{"formula": "SnHf2SiO8", "sg": "Cmmm", "xc": "r2SCAN meta-GGA", "ΔE vs. Cmm2 order [meV per atom]": -13.11}
{"formula": "Al2In2P3Sb", "sg": "Amm2", "case": "Ima2 order", "xc": "DFT-LDA", "remark": "doubtful: it includes the strain energy of another functional's geometry", "ΔE vs. Cmm2 order [meV per atom]": 8.504}
{"formula": "ZrGe2SiO8", "sg": "Cmmm", "xc": "AM05", "remark": "doubtful: it includes the strain energy of another functional's geometry", "ΔE vs. Cmm2 order [meV per atom]": -16.72}